{"compound": "Cu1 Pa1 Se3 Tl1", "space_group": "Cmcm, orthorhombic", "method": "r2SCAN+rVV10", "m_e* (DOS) [m_0]": 6.8, "N_C (300 K) [per cm³]": 4.4e+20, "energy of the next same-spin conduction band above the lowest conduction band [eV]": 0.00, "m_h* [m_0]": 49, "valence-band density-of-states effective mass [m_0]": 24, "300 K effective density of valence-band states N_V [per cm³]": 3e+21}
{"compound": "F6 K2 Mo1 Tl1", "space_group": "P21/c, monoclinic", "method": "r2SCAN+U", "m_e* (DOS) [m_0]": 0.80, "N_C (300 K) [per cm³]": 1.8e+19, "energy of the next same-spin conduction band above the lowest conduction band [eV]": 0.00, "separation between E_c↑ and E_c↓ [eV]": 0.13, "m_h* [m_0]": 6.0, "valence-band density-of-states effective mass [m_0]": 4.1}